HISS predicts that Ca$_{2}$PdAl$_{3}$ (R$\bar{3}$m) has a density of states N(E) averaged over approximately E$_{F}$ ± 0.4 eV of 0.377 states/eV per atom. HSE06 gives Pd substituting for Ir in Y2IrNiAl (Imm2) (16.7% Pd) a density of states N(E) averaged over approximately E$_{F}$ ± 0.4 eV of 0.554 states/eV per atom. SCAN+rVV10 predicts that K$_{2}$ThAu$_{2}$Te$_{4}$ (C2/m) has a calculated largest energy gap near the Fermi level of 0.970 eV and a calculated E$_{gap}$ (HOMO-LUMO) of 0.970 eV. optPBE-vdW gives Sc3Ni2In4 (P-6) a density of states N(E) averaged over approximately E$_{F}$ ± 0.4 eV of 0.457 states/eV per atom. HSE06 predicts that SrPt$_{2}$GaGe (P4/nmm) (remark: doubtful: it includes the strain energy of another functional's geometry) has a formation energy of -0.91 eV/atom. HSE06+D3(BJ) gives ordered BiI$_{0.5}$Br$_{2.5}$ (P1) an electron effective mass m* of 0.61 m0. HSE06 predicts that ZrRuNiIn (F$\bar{4}$3m) has a density of states N(E) averaged over approximately E$_{F}$ ± 0.2 eV of 0.608 states/eV per atom and an avg. Fermi velocity v$_{F}$ of 4.473 10⁵ m/s. Experiment gives undoped In2Ge2O7 (C2/m) a band gap of 4.43 eV. DD-RSH-CAM gives B$_{Ge}$ in thortveitite-type indium germanate (C2/m) (1 of 6 replaced) a calculated largest energy gap near the Fermi level of 4.297 eV, a calculated E$_{gap}$ (HOMO-LUMO) of 4.297 eV, a total magnetization of the cell of 1 μB and a maximum site-projected spin moment of 0.454 μB. HSE06 gives the (1 0 0) Cd$_{2}$HgTe$_{3}$ surface (Pmn2$_{1}$) (film 4.6 angstroms in thickness) a surface formation energy of 0.15 J m-2. PBEsol gives SrLa$_{2}$Ag (P4mm) a volume per atom of 32.7 Å3/atom. r2SCAN gives a neutral Ta vacancy in Zr3TaSi2 (Fmm2) (36-atom cell, from the pure elements) a defect formation energy of 3.93 eV. optPBE-vdW predicts that a neutral Zn vacancy (site 3 of 7) in Zn7S4Te3 (R3m) (42-atom cell) (remark: doubtful: the moment doesn't fit the electron count, so bands are partly filled on this k-mesh) has a total magnetization of the cell of 0.505 μB and a maximum site-projected spin moment of 0.085 μB. HSE06 predicts that neutral Vac$_{Sc}$ in CaScSb (P4/nmm) (24-atom simulation cell) has a density of states N(E) averaged over approximately E$_{F}$ ± 0.4 eV of 0.520 states/eV per atom. r2SCAN gives Ru$_{2}$Ni$_{3}$PtAl$_{6}$ (P4/mmm) a density of states N(E) averaged over approximately E$_{F}$ ± 0.4 eV of 0.356 states/eV per atom. r2SCAN predicts that P substituting for N (site 4 of 8) in YSc6GaN8 (Pmm2) (1 in 16) has a substitutional energy of 3.58 eV. HSE06 gives the (0 0 1) YVO$_{3}$ surface (Pnma) (film 10.4 angstroms in thickness) an ionization potential (IP) of 4.49 eV.